First-principles data

| Formula | Space group | Method | Remark | Net moment [μB per atom] |
|---|---|---|---|---|
| Cu2InBS4 | I-42m | DFT (r2SCAN) | - | 0.00 |
| Ga3Co6Mn6Ge | R-3m | DFT (r2SCAN) | the magnetic order is undecided | 0.75 |
| Ti4Li2O9 | P-3c1 | hybrid DFT (HSE06) | - | 0.00 |
| SrMo2O12As2 | P2_1/c | r2SCAN+rVV10 | - | 0.00 |
| Mo5Nb7 | P4/mmm | DFT (r2SCAN) | - | 0.00 |
| Ta3ScN4 | Pm-3m | DFT (r2SCAN) | - | 0.00 |
| tetragonal double perovskite GaSr2SbO6 | - | r2SCANh | - | 0.00 |
| HfScN2 | P6_3/mmc | DFT (r2SCAN) | the magnetic order is undecided | 0.05 |